DFT results

At the r²SCAN level, tetragonal LaCu₂Ga₂ (P4/nmm, #129) shows a colour parameter L* of 78, a CIE 1976 a* coordinate of 3, a yellowness (b*) of 5 and a CIELAB chroma of 6.

At the r²SCAN level, Ca3Pt3Tl2Pb (Amm2) shows a colour parameter L* of 81, a CIE 1976 a* coordinate of -1, a yellowness (b*) of 10 and a CIELAB chroma of 10.

According to r²SCAN+U, cubic SrCu₃Pd₄O₁₂ (Im3̄, #204) has a colour parameter L* of 70, a CIE 1976 a* coordinate of -1, a yellowness (b*) of -2 and a CIELAB chroma of 2.

At the r²SCAN level, CaAu6Zn6 (Immm) shows a colour parameter L* of 89, a CIE 1976 a* coordinate of 1, a yellowness (b*) of 1 and a CIELAB chroma of 1.

At the r²SCAN level, rhombohedral LaPd₄CuGa₂ (R3̄m, #166) shows a colour parameter L* of 80, a CIE 1976 a* coordinate of 4, a yellowness (b*) of 8 and a CIELAB chroma of 9.

At the r²SCAN level, hexagonal Ti₃Rh₂IrGa₃ (P6̄2m, #189) shows a colour parameter L* of 81, a CIE 1976 a* coordinate of -4, a yellowness (b*) of 3 and a CIELAB chroma of 5.

According to r²SCAN, Zr2AlSi2 (Immm) has a colour parameter L* of 77, a CIE 1976 a* coordinate of 1, a yellowness (b*) of 1 and a CIELAB chroma of 2.

At the r²SCAN level, rhombohedral Y₅Hf₃N₈ (R3̄m, #166) shows a colour parameter L* of 57, a CIE 1976 a* coordinate of 60, a yellowness (b*) of 30 and a CIELAB chroma of 67.

According to r²SCAN, orthorhombic Mn₂GaB₂ (Cmmm, #65) has a colour parameter L* of 74, a CIE 1976 a* coordinate of -3, a yellowness (b*) of 3 and a CIELAB chroma of 4.

At the r²SCAN level, tetragonal BaNiN (P4/mmm, #123) shows a colour parameter L* of 69, a CIE 1976 a* coordinate of -2, a yellowness (b*) of 6 and a CIELAB chroma of 7.

At the r²SCAN level, Ti3Al (Pm-3n) shows a colour parameter L* of 81, a CIE 1976 a* coordinate of 2, a yellowness (b*) of 5 and a CIELAB chroma of 6.

At the r²SCAN level, orthorhombic Ta₅GaAlSn (Fmmm, #69) shows a colour parameter L* of 77, a CIE 1976 a* coordinate of 1, a yellowness (b*) of 1 and a CIELAB chroma of 1.

At the r²SCAN level, hexagonal Mg₃Ru₂RhSn₃ (P6̄2m, #189) shows a colour parameter L* of 73, a CIE 1976 a* coordinate of 3, a yellowness (b*) of 10 and a CIELAB chroma of 11.

According to r²SCAN, B2 HfCo (Pm-3m) has a colour parameter L* of 71, a CIE 1976 a* coordinate of 1, a yellowness (b*) of -6 and a CIELAB chroma of 6.

At the r²SCAN level, monoclinic Sc₄Pd₂Pt₃ (C2/m, #12) shows a colour parameter L* of 71, a CIE 1976 a* coordinate of 2, a yellowness (b*) of 6 and a CIELAB chroma of 6.

At the r²SCAN level, rhombohedral Y₄Ru₂Pd (R3̄m, #166) shows a colour parameter L* of 79, a CIE 1976 a* coordinate of 2, a yellowness (b*) of 6 and a CIELAB chroma of 6.